Simulation summary

formula; symmetry; system; method; remark; result
NbOBrI2; C2/m; -1% biaxial strain in the (010) plane; rev-vdW-DF2; -; effective mass of electrons 2.36 m_e
monoclinic MnPd₄Pt; C2/m, no. 12; +2% biaxial strain in the (001) plane; hybrid DFT (HSE06); -; "density of states N(E) averaged over approximately EF ± 0.4 eV 0.583 states/eV per atom; spin polarisation near the Fermi level -33.92 %; largest local spin magnetic moment μ_spin 4.496 μ_B"
hexagonal Mn₂B₃; P6₃/mmc, no. 194; -; HISS; -; "Hill-averaged shear modulus GH 243.8 GPa; polycrystalline Young's modulus (Hill) 591.6 GPa; stiffness matrix element C11 570.2 GPa; stiffness matrix element C12 222.9 GPa; stiffness matrix element C13 178.2 GPa; stiffness matrix element C33 821.4 GPa"
La3AsOS2; C2/m; -; DFT (r2SCAN); -; average distance from the As site to its 4 nearest neighbors 2.959 Å
SrAg2Pt; Cmcm; -; PET-OMat-S (machine-learned potential); without LO-TO splitting; highest optical phonon frequency at Γ 146 cm^-1
Mg3Pb3Se5Te; P3m1; on the lattice of Mg3Hg3Se5Te; DFT (PBEsol); -; calculated smallest direct gap 0.871 eV
tetragonal Sc₂Pt₈P; P4/mmm, no. 123; -; DFT (LDA); doubtful: it includes the strain energy of another functional's geometry; formation enthalpy -0.96 eV per atom
CrPd2; Fmmm; -; DFT (r2SCAN); -; net spin moment 0.00 Bohr magnetons per atom
monoclinic MgSn₂Cl₆; C2/m, no. 12; -; DFT (r2SCAN); -; calculated energy band gap 3.32 eV
monoclinic CaO₄; C2/c, no. 15; -; DFT (PBEsol); -; density of states N(E) averaged over approximately EF ± 0.2 eV 0.845 states/eV per atom
Cd3Mg3SSe5; P3m1; -; mTASK; -; effective mass of electrons 0.25 m_e
rhombohedral LaLuCu₂O₆; R32, no. 155; at 4 GPa; DFT (r2SCAN); -; "a 5.414 Å; cell parameter along the c axis 12.74 Å; density 8.270 g cm⁻³; average distance from each atom to its closest neighbor 2.005 Å; shortest Cu nearest-neighbour distance 1.921 Å; distance from Cu to its farthest first-shell neighbor 1.949 Å"